Task: estimate the PBE result for the (100) surface of CuAs2 (Pnnm) (9.5 Å film).
Answer: E_vac − EF 4.18 eV

Task: estimate the r2SCAN result for the IrPd₂NiGe₂ (100) surface (P4/nmm) (3.7 Å thick film).
Answer: E_vac − EF 4.94 eV

Q: What does PBEsol give for the Ba₂N (101̄1) surface (R3̄m) (16.8 Å thick film)?
A: The E_vac − EF is 2.10 eV.

Q: What does LDA give for the MoAlB MAB phase (001) surface (Cmcm) (7.7 Å thick film)?
A: The E_vac − EF is 4.62 eV.

Task: estimate the PBE result for the γ-TiAl (101) surface (P4/mmm) (13.9 Å thick film).
Answer: E_vac − EF 4.27 eV

Q: What does r2SCAN give for the CaAg (010) surface (Cmcm) (22.8 Å thick film)?
A: The E_vac − EF is 2.73 eV.

Task: estimate the PBE result for a (110) slab of TiNiGe₂ (ca. 10 Å thick, in the ordered crystal's own setting).
Answer: E_vac − EF 4.45 eV

Task: estimate the PBE result for the VGeO₄ (010) surface (Cmmm) (12.9 Å thick film).
Answer: E_vac − EF 5.48 eV

Q: What does LDA give for a sheet of HfSTe (P3m1) (2 layers) (remark: doubtful)?
A: The E_vac − EF is 5.23 eV.

Q: What does r2SCAN+SOC give for a (001) slab of RuCoSi₂ (thickness ≈ 9 Å)?
A: The E_vac − EF is 4.46 eV.

Q: What does PBE give for the WSi₃C₄ (112̄0) surface (P3m1) (4.7 Å thick film)?
A: The E_vac − EF is 4.77 eV.

Task: estimate the LDA result for a 2D form of Hf₂TaS₅Se (Cm) (layer number N = 1) (remark: doubtful).
Answer: E_vac − EF 5.38 eV

Task: estimate the PBE result for substitutional As on the S site (As_S) in a sheet of MoS₂ (substituted fraction x = 1/24).
Answer: E_vac − EF 5.92 eV

Q: What does r2SCAN give for the (100) surface of SrCu2As2 (I4/mmm) (8.3 Å film)?
A: The E_vac − EF is 3.48 eV.

Task: estimate the PBEsol result for the TaNbN₂ (112̄0) surface (P6̄m2) (7.4 Å thick film).
Answer: E_vac − EF 4.09 eV

Task: estimate the LDA result for a (100) film of CoNi3Si4 (about 8 Å thick (on the ordered crystal's own axes), with Sn for the outermost Si).
Answer: E_vac − EF 4.84 eV

Task: estimate the PBE+D3(BJ) result for the CuZnAl₄ (100) surface (I422) (6.1 Å thick film).
Answer: E_vac − EF 4.30 eV

Task: estimate the WC result for a (0001) slab of Sc₂O₃ (thickness ≈ 7 Å, S substituted for the outermost O).
Answer: E_vac − EF 5.63 eV

Q: What does PBE+D3(BJ) give for the (100) surface of NaAlSi (P4/nmm) (16.4 Å film)?
A: The E_vac − EF is 3.56 eV.

Q: What does r2SCAN+SOC give for the Pb₂CGe (112̄0) surface (R3m) (4.9 Å thick film)?
A: The E_vac − EF is 4.18 eV.

Task: estimate the PBE result for the HfTiSi₂ (010) surface (P2₁/m) (7.4 Å thick film).
Answer: E_vac − EF 3.74 eV

Task: estimate the RPBE result for the MoNbAs₂ (101̄0) surface (P3̄m1) (11.5 Å thick film).
Answer: E_vac − EF 4.50 eV

Q: What does LDA give for a (001) slab of AgCu (thickness ≈ 9 Å)?
A: The E_vac − EF is 4.64 eV.

Task: estimate the optB88-vdW result for the ZrTiSi₄ (010) surface (P2₁/m) (3.6 Å thick film).
Answer: E_vac − EF 4.20 eV